Formula	System	Theory	Remark	Result
amorphous InGaZnO4 of low density (5.24 g/cm³)	In atom (bonded to 5 O; 3.95 Å from the defect) at interstitial H (charge -1; as a hydroxyl; nearest metals Ga at 2.4 Å, Zn at 2.8 Å, In at 2.9 Å, Ga at 3.0 Å and Ga at 3.2 Å)	DFT (r2SCAN)	not checked against measurements; a learned potential made the glass; it may ionize in a larger cell; metals trap two of the electrons, and in HSE06 such forms are almost never as stable as charge +1; includes a lasting rearrangement of the glass; without the cell's charged background, about 0.2 eV higher per unit of positive charge; with the core hole its sign may differ	initial-state In 1s binding-energy shift (relative to its element's mean in the defect-free film) 0.51 eV; initial-state In 1s binding-energy shift (relative to the same atom without the defect) 0.07 eV
SiO2(101) (α-cristobalite, single SiOH: 4.9 nm⁻²)	Cl atom (in Cl2Si; bonded to Si; one of 2 alike) of reacted SiCl2 (turned into Cl2HOSi (with OH from the slab, on Si)), adsorbed at an areal density of 0.61/nm²	PBEsol ΔSCF on r2SCAN+rVV10 geometries	not checked against measurements; other products may be lower	core-level Cl 2p3/2 binding-energy shift (relative to Cl bonded to Si in gaseous SiCl2) -0.63 eV
β-Si3N4(0001), surface coverage 6.0 NH2 nm⁻² and 6.0 NH nm⁻²	reaction N-AlMe(OiPr)* + NH3 → N-Al(NH2)(OiPr)* + CH4 (co-reactant's ligand exchange; following N-H* + AlMe2(OiPr) → N-AlMe(OiPr)* + CH4; the grafted Al is bonded to one N and two NH2 of the surface), 1.50 nm² slab cell	transition-state theory on HSE06-D3(BJ)//r2SCAN+rVV10	r2SCAN+rVV10 missed its lab check on barriers; a lower path may exist	log10 of the rate of crossing the barrier in s⁻¹ (from the gas at 1 Torr, per free site, 100 °C) -6.7; log10 of the rate of crossing the barrier in s⁻¹ (from the gas at 1 Torr, per free site, 200 °C) -4.6; log10 of the rate of crossing the barrier in s⁻¹ (from the gas at 1 Torr, per free site, 300 °C) -3.2; log10 of the rate of crossing the barrier in s⁻¹ (from the gas at 1 Torr, per free site, 400 °C) -2.2; log10 of the rate constant of crossing the barrier in s⁻¹ (from the adsorbed state, 100 °C) -1.3; log10 of the rate constant of crossing the barrier in s⁻¹ (from the adsorbed state, 200 °C) 1.6
a free-standing (110) film of 11 cation layers cut from zinc blende (F-43m) GaN	indexed on a 4.5 × 4.5 × 4.5 Å cell, bare	LDA on r2SCAN+rVV10 geometries	not checked against measurements	surface energy (mean of both faces) 2.12 J/m2; energy relative to the bulk wurtzite (P63mc) phase 356.1 meV per cation; energy of the crystal that it was cut from relative to the bulk wurtzite (P63mc) phase 11.4 meV per cation; magnitude of the difference between its faces' vacuum levels 0.00 eV